Computed values

Task: estimate the HSE06 hybrid DFT result for Al_La–N_O in hexagonal La2O3 (P-3m1, no. 164) (charge +2, spin 1/2, on the O site with 4 La at a mean 2.39 Å, about C1 symmetry, nucleus: La with 6 O at 2.31 to 2.70 Å and 1 N at 2.65 Å, 2.65 Å from the atom with the most spin).
Answer: net spin on the atom (in its Voronoi cell) 0.002 electrons, net p spin on the atom (in its PAW sphere) 0.001 electrons and net f spin on the atom (in its PAW sphere) 0.001 electrons

Q: What does DD-PBE0 on HSE06 geometries give for La_Hf–H_i in ordered Hf0.5Zr0.5O2 (Pc, no. 7) (polar orthorhombic phase, Hf and Zr in alternate (001) planes, charge -1, spin 1/2, about C1 symmetry, nucleus: Zr with 7 O at 2.03 to 2.30 Å, 3.53 Å from the atom with the most spin) (remark: this charge is never the stable one)?
A: The net spin on the atom (in its Voronoi cell) is 0.007 electrons.

Task: estimate the HSE06 hybrid DFT result for Cl_O–Y_Zr in monoclinic ZrO2 (charge -1, spin 1/2, on the O site with 3 Zr at a mean 2.09 Å, about C1 symmetry, nucleus: Y with 6 O at 2.16 to 2.35 Å and 1 Cl at 2.67 Å, part of the defect, 3.65 Å from the atom with the most spin).
Answer: net spin on the atom (in its Voronoi cell) 0.002 electrons and net d spin on the atom (in its PAW sphere) 0.002 electrons

Q: What does HSE06 hybrid DFT give for Au on Si's site next to interstitial Fe in diamond cubic Si (Fd-3m) (charge 0, spin 3/2, about Cs symmetry, nucleus: Si with 3 Si at 2.33 to 2.34 Å, 1 Au at 2.42 Å and 1 Fe at 2.91 Å, 2.91 Å from the atom with the most spin)?
A: The net spin on the atom (in its Voronoi cell) is 0.029 electrons, the net s spin on the atom (in its PAW sphere) is 0.006 electrons and the net p spin on the atom (in its PAW sphere) is 0.011 electrons.

Q: What does r²SCAN on HSE06 geometries give for Ti on Si's site next to interstitial C in 4H-SiC (P63mc) (4H polytype, charge +1, spin 1/2, on the quasi-cubic site of Si, about Cs symmetry, nucleus: C with 1 C at 1.29 Å, 2 Si at 1.89 Å and 1 Ti at 2.31 Å, with the most spin) (remark: this charge is never the stable one)?
A: The net spin on the atom (in its Voronoi cell) is 0.298 electrons.

Task: estimate the DD-PBE0 on HSE06 geometries result for Sc_Al–N_i in AlN (charge +2, spin 1/2, about Cs symmetry, nucleus: Sc with 6 N at 2.00 to 2.34 Å, part of the defect, 2.33 Å from the atom with the most spin).
Answer: net spin on the atom (in its Voronoi cell) 0.019 electrons

Task: estimate the HSE06 hybrid DFT result for Co on Ge's site in diamond-cubic Ge (Fd-3m) (at the measured lattice, charge -1, spin 1, about C3v symmetry, nucleus: Ge with 4 Ge at 2.44 to 2.45 Å, 6.18 Å from the atom with the most spin, mean of 6 alike) (remark: sensitive to the k-mesh).
Answer: net spin on the atom (in its Voronoi cell) 0.009 electrons, net s spin on the atom (in its PAW sphere) 0.003 electrons and net p spin on the atom (in its PAW sphere) 0.003 electrons

Task: estimate the HSE06 hybrid DFT result for O_As–Se_As in GaAs (charge +1, spin 1/2, about Cs symmetry, nucleus: As with 4 Ga at 2.45 to 2.46 Å, 6.22 Å from the atom with the most spin, mean of 2 alike) (remark: this charge is never the stable one).
Answer: net spin on the atom (in its Voronoi cell) 0.018 electrons, net s spin on the atom (in its PAW sphere) 0.002 electrons and net p spin on the atom (in its PAW sphere) 0.009 electrons

Q: What does DD-PBE0 on HSE06 geometries give for Ti_Hf–Va_O in ferroelectric orthorhombic HfO2 (charge +1, spin 1/2, on the O site with 4 Hf at a mean 2.18 Å, about C1 symmetry, nucleus: Hf with 7 O at 2.03 to 2.26 Å, 3.36 Å from the atom with the most spin) (remark: the electron may be partly the host's own)?
A: The net spin on the atom (in its Voronoi cell) is 0.003 electrons.

Task: estimate the PBEsol on HSE06 geometries result for Rh on Si's site in β-Si3N4 (P63/m) (charge -1, spin 1, about C1 symmetry, nucleus: Si with 4 N at 1.68 to 1.77 Å, 2.85 Å from the atom with the most spin).
Answer: net spin on the atom (in its Voronoi cell) 0.007 electrons

Task: estimate the DD-PBE0 on HSE06 geometries result for Pt on Ti's site in rutile TiO2 (P42/mnm) (charge -1, spin 1/2, about D2h symmetry, nucleus: Ti with 6 O at 1.91 to 2.01 Å, 2.95 Å from the atom with the most spin, mean of 2 alike).
Answer: net spin on the atom (in its Voronoi cell) 0.026 electrons

Q: What does DD-PBE0 on HSE06 geometries give for Mg_C–S_C in diamond (C) (charge -1, spin 1/2, about Cs symmetry, nucleus: S with 3 C at 1.71 to 1.84 Å and 1 Mg at 2.12 Å, part of the defect and with the most spin) (remark: this charge is never the stable one; probably depends on the cell's size)?
A: The net spin on the atom (in its Voronoi cell) is 0.232 electrons.